GeGa2S4 [I-4m2]; PBEsol; ΔE<sub>f</sub> -0.38 eV per atom
Zn<sub>5</sub>Mg<sub>2</sub>O<sub>7</sub> [Imm2], Imm2 atomic arrangement with 43% mixed pairs; SOGGA (remark: doubtful: it includes the strain energy of another functional's geometry); ΔE<sub>f</sub> -1.75 eV per atom
FeLiI<sub>4</sub> [P2/m], ferromagnetic; vdW-DF-cx (remark: doubtful: it includes the strain energy of another functional's geometry); ΔE<sub>f</sub> -0.89 eV per atom
CrCu<sub>2</sub>Se<sub>4</sub> [Aem2]; SevenNet-0 (machine-learned potential) (remark: doubtful: it includes the strain energy of another functional's geometry); ΔE<sub>f</sub> -0.16 eV per atom